* the aqueous oxidation of the Si-Ge bond of SiH2(GeH3)-GeH3 (a cluster model of SiGe) by HOCl, 3 further explicit waters, etchant at 1 mol/L, one-step oxidation: r2SCAN-D4/SMD//B3LYP-D4 (remark: this method missed its lab check) ΔG of the reactant complex vs. separated reactants (25 °C) 26.0 kJ/mol, Gibbs energy of the transition state relative to the separated reactants (Si-O forms, Ge-O forms, Si-Ge breaks, O-Cl breaks and H transfer, 25 °C) 68.0 kJ/mol, relative free energy of the product complex (PC) at 25 °C, with the sum of the isolated reactants set to zero -337.7 kJ/mol
* hydrolytic cleavage of the indium–oxygen bond of the In2O3 model compound InF2(H2O)-OIn(OH)2(H2O) by H2O in an aqueous medium, model with 3 extra explicit waters, bond hydrolysis in pure water: ωB97M-V/SMD//B3LYP-D4 (remark: this method missed its lab check; includes the metal's uptake of water; the metal may hold too few waters; forms with a further bridge, which can be much lower, were left out) ΔG of the reactant complex vs. separated reactants (25 °C) -75.3 kJ/mol, free energy change from the separate reactants to the In-O bond-breaking transition state at 25 °C -30.1 kJ/mol, relative free energy of the product complex (PC) at 25 °C, with the sum of the isolated reactants set to zero -45.4 kJ/mol
* the aqueous cleavage of the Al-N bond of Al(OH)F(H2O)-NHAl(OH)2(H2O) (a cluster model of AlN) by water, 3 further explicit waters, in pure water, hydrolysis: PBE0-D3(BJ)/SMD//B3LYP-D4 (remark: this method missed its lab check; includes the metal's uptake of water; the metal may hold too few waters; forms with a further bridge, which can be much lower, were left out) ΔG of the reactant complex vs. separated reactants (25 °C) -14.0 kJ/mol, free energy change from the separate reactants to the Al-N bond-breaking transition state at 25 °C 34.3 kJ/mol, relative free energy of the product complex (PC) at 25 °C, with the sum of the isolated reactants set to zero -63.4 kJ/mol
* the aqueous cleavage of the Si-O bond of Si(OSiH3)F2-OSiH3 (a cluster model of SiO2) by water, no further explicit waters, etchant at 1 mol/L, direct path with no adduct: r2SCAN-D4/SMD//B3LYP-D4 (remark: this method missed its lab check) ΔG of the reactant complex vs. separated reactants (25 °C) 12.9 kJ/mol, relative free energy of the transition state with respect to the separated reactants, one Si-O bond forms, another Si-O bond breaks and H transfers, 25 °C 117.3 kJ/mol, relative free energy of the product complex (PC) at 25 °C, with the sum of the isolated reactants set to zero 24.4 kJ/mol